Computed values

formula & space group & theory & result \\
\hline
GaTi$_{4}$Se$_{8}$ & F$\bar{4}$3m, #216 & hybrid DFT (HSE06) & sizes of the largest moments within atomic spheres (Ti) 0.68 μB \\
CsFeCl$_{3}$·2H$_{2}$O & Pcca, #54 & hybrid DFT (HSE06) & sizes of the largest moments within atomic spheres (Fe) 3.49 μB \\
ZnFeO(PO$_{4}$) & Cc, #9 & hybrid DFT (HSE06) & sizes of the largest moments within atomic spheres (Fe) 3.96 μB \\
BiCdF$_{6}$ & P$\bar{3}$1c, #163 & hybrid DFT (HSE06) & sizes of the largest moments within atomic spheres (Bi) 0.15 μB; sizes of the largest moments within atomic spheres (F) 0.11 μB \\
NaTlMnI$_{6}$ & P312, #149 & hybrid DFT (HSE06) & sizes of the largest moments within atomic spheres (Mn) 4.59 μB \\
Mn$_{3}$Ga$_{2}$Cl$_{8}$ & C2/m, #12 & hybrid DFT (HSE06) & sizes of the largest moments within atomic spheres (Mn) 4.49 μB \\
Co$_{2}$IrBr$_{8}$ & P$\bar{1}$, #2 & hybrid DFT (HSE06) & sizes of the largest moments within atomic spheres (Co) 2.66 μB; sizes of the largest moments within atomic spheres (Ir) 0.54 μB \\
Ac$_{3}$Ni$_{2}$AlO$_{9}$ & P$\bar{3}$m1, #164 & hybrid DFT (HSE06) & sizes of the largest moments within atomic spheres (Ni) 1.21 μB; sizes of the largest moments within atomic spheres (O) 0.18 μB \\
Mn$_{3}$SnO$_{8}$ & P6$_{3}$mc, #186 & hybrid DFT (HSE06) & sizes of the largest moments within atomic spheres (Mn) 2.67 μB \\
Sr$_{4}$Fe$_{3}$O$_{10}$ & P$\bar{1}$, #2 & hybrid DFT (HSE06) & sizes of the largest moments within atomic spheres (Fe) 3.37 μB; sizes of the largest moments within atomic spheres (O) 0.13 μB \\
Na$_{8}$Cu$_{5}$O$_{10}$ & Cm, #8 & hybrid DFT (HSE06) & sizes of the largest moments within atomic spheres (Cu) 0.69 μB; sizes of the largest moments within atomic spheres (O) 0.16 μB \\
Fe$_{2}$PtO$_{6}$ & Pnnm, #58 & hybrid DFT (HSE06) & sizes of the largest moments within atomic spheres (Fe) 3.57 μB \\